Calculated properties

Q: What does rev-vdW-DF2 give for the reaction AlClI2* → AlI2* + Cl* on Al-terminated NiAl(100)?
A: The breaking Al-Cl bond distance at the TS is 3.02 angstrom, the transition-state imaginary-mode wavenumber with immobile slab atoms, sign dropped is 106 1/cm, the q_Bader(ads) at the TS is -1.85 e and the change in forward activation energy on including zero-point energy is -0.03 eV.